First-principles data

yttrium gallium aluminum nitride (YGa2AlN4) (No. 111) by PBE => computed energy gap 1.53 eV
In2GaP3 (Cm) by LDA => orientationally averaged effective hole mass (harmonic average) 0.149 m0